Computed values

## wurtzite aluminum nitride, Co_Al center, lowest formation energy configuration for each q
DFT (r2SCAN) results
remark: not checked against measurements
relaxation volume (charge +1, Fermi level at the valence band top): 1.3 Å³
relaxation volume (charge +1, Fermi level at the conduction band bottom): 8.1 Å³
slope of the formation energy with tensile biaxial strain in the (001) plane (charge +1, Fermi level at the valence band top): 73 meV/%
slope of the formation energy with tensile strain under uniaxial stress along [100] (charge +1, Fermi level at the valence band top): 26 meV/%

## Si2N2O (space group Cmc21), P on Si's site, in its lowest form at each charge
hybrid DFT (HSE06) results
remark: not checked against measurements
relaxation volume (charge -1, Fermi level at the valence band top): 6.5 Å³
relaxation volume (charge -1, Fermi level at the conduction band bottom): -2.8 Å³
slope of the formation energy with tensile biaxial strain in the (001) plane (charge -1, Fermi level at the valence band top): -138 meV/%
slope of the formation energy with tensile strain under uniaxial stress along [100] (charge -1, Fermi level at the valence band top): -21 meV/%

## zincblende GeSi (space group F-43m), P_i center, ordered alloy, at the energy minimum of the migration path
hybrid DFT (HSE06) results
remark: a rival form or path lies close; not checked against measurements
relaxation volume (charge +1, Fermi level at the valence band top): 22.1 Å³
relaxation volume (charge +1, Fermi level at the conduction band bottom): 19.3 Å³

## zincblende gallium arsenide, (Cu_Ga–O_As) defect complex, lowest formation energy configuration for each q
hybrid DFT (HSE06) results
relaxation volume (charge 0): -19.7 Å³
slope of the formation energy with tensile biaxial strain in the (001) plane (charge 0, minimum over orientations): 66 meV/%
slope of the formation energy with tensile biaxial strain in the (001) plane (charge 0, maximum over orientations): 120 meV/%
slope of the formation energy with tensile strain under uniaxial stress along [110] (charge 0, minimum over orientations): 7 meV/%
slope of the formation energy with tensile strain under uniaxial stress along [110] (charge 0, maximum over orientations): 110 meV/%

## zircon-type hafnium silicate, Sn_i center, most stable configuration on the diffusion path
hybrid DFT (HSE06) results
remark: a rival form or path lies close; not checked against measurements
relaxation volume (charge +4, Fermi level at the valence band top): 19.2 Å³
relaxation volume (charge +4, Fermi level at the conduction band bottom): 35.0 Å³

## alpha-alumina, Ag_i center, most stable configuration on the diffusion path
DFT-PBEsol results
remark: a rival form or path lies close; not checked against measurements
relaxation volume (charge +2, Fermi level at the valence band top): 21.5 Å³
relaxation volume (charge +2, Fermi level at the conduction band bottom): 37.9 Å³

## monoclinic zirconia (space group P2_1/c), (F_O–F_i) defect complex, lowest formation energy configuration for each q
DFT (r2SCAN) results
remark: not checked against measurements
relaxation volume (charge +1, Fermi level at the valence band top): 3.7 Å³
relaxation volume (charge +1, Fermi level at the conduction band bottom): 3.8 Å³

## monoclinic hafnium oxide (space group P2_1/c), (F_O–V_O) defect complex, lowest formation energy configuration for each q
hybrid DFT (HSE06) results
remark: the pair may not be bound; not checked against measurements
relaxation volume (charge +2, Fermi level at the valence band top): -0.8 Å³
relaxation volume (charge +2, Fermi level at the conduction band bottom): -0.7 Å³

## L12 scandium trialuminide, S_Sc center
DFT (r2SCAN) results
remark: not checked against measurements
relaxation volume: 6.6 Å³
slope of the formation energy with tensile biaxial strain in the (001) plane (minimum over orientations): -123 meV/%
slope of the formation energy with tensile biaxial strain in the (001) plane (maximum over orientations): -31 meV/%
slope of the formation energy with tensile strain under uniaxial stress along [100] (minimum over orientations): -51 meV/%
slope of the formation energy with tensile strain under uniaxial stress along [100] (maximum over orientations): 25 meV/%

## HfZrO4 (space group Pc), Ta on Hf's site, an ordered alloy, in its lowest form at each charge
DD-r²SCAN results
remark: not checked against measurements
relaxation volume (charge -1, Fermi level at the valence band top): 1.7 Å³
relaxation volume (charge -1, Fermi level at the conduction band bottom): -0.4 Å³

## diamond cubic silicon, Ta_Si center, lowest formation energy configuration for each q
hybrid DFT (HSE06) results
relaxation volume (charge 0): 10.4 Å³
slope of the formation energy with tensile biaxial strain in the (001) plane (charge 0, minimum over orientations): -99 meV/%
slope of the formation energy with tensile biaxial strain in the (001) plane (charge 0, maximum over orientations): -42 meV/%
slope of the formation energy with tensile strain under uniaxial stress along [110] (charge 0, minimum over orientations): -46 meV/%
slope of the formation energy with tensile strain under uniaxial stress along [110] (charge 0, maximum over orientations): -19 meV/%

## 4H-silicon carbide (space group P6_3mc), B_Si center, lowest formation energy configuration for each q
hybrid DFT (HSE06) results
remark: not checked against measurements
relaxation volume (charge 0): -4.2 Å³
slope of the formation energy with tensile biaxial strain in the (001) plane (charge 0): 101 meV/%
slope of the formation energy with tensile strain under uniaxial stress along [100] (charge 0, minimum over orientations): 30 meV/%
slope of the formation energy with tensile strain under uniaxial stress along [100] (charge 0, maximum over orientations): 60 meV/%

## beta-silicon nitride, Ar_i center, most stable configuration on the diffusion path
DFT (r2SCAN) results
remark: not checked against measurements
relaxation volume (charge 0): 5.4 Å³

## monoclinic InGaZnO4 (IGZO) (space group P2/m), Co_i center, ordered cations, minimum-energy point on the diffusion path
hybrid DFT (HSE06) results
remark: a rival form or path lies close; not checked against measurements
relaxation volume (charge +2, Fermi level at the valence band top): 21.0 Å³
relaxation volume (charge +2, Fermi level at the conduction band bottom): 28.4 Å³

## BN (space group F-43m), O on N's site next to interstitial H, in its lowest form at each charge
hybrid DFT (HSE06) results
remark: the pair may not be bound; not checked against measurements
relaxation volume (charge +2, Fermi level at the valence band top): 5.0 Å³
relaxation volume (charge +2, Fermi level at the conduction band bottom): 6.1 Å³
slope of the formation energy with tensile biaxial strain in the (001) plane (charge +2, Fermi level at the valence band top, minimum over orientations): -211 meV/%
slope of the formation energy with tensile biaxial strain in the (001) plane (charge +2, Fermi level at the valence band top, maximum over orientations): -167 meV/%
slope of the formation energy with tensile strain under uniaxial stress along [110] (charge +2, Fermi level at the valence band top, minimum over orientations): -177 meV/%
slope of the formation energy with tensile strain under uniaxial stress along [110] (charge +2, Fermi level at the valence band top, maximum over orientations): -37 meV/%

## wurtzite ZnO (space group P63mc), interstitial Na, in the lowest form on its migration path
hybrid DFT (HSE06) results
remark: a rival form or path lies close; not checked against measurements
relaxation volume (charge +1, Fermi level at the valence band top): 10.6 Å³
relaxation volume (charge +1, Fermi level at the conduction band bottom): 13.2 Å³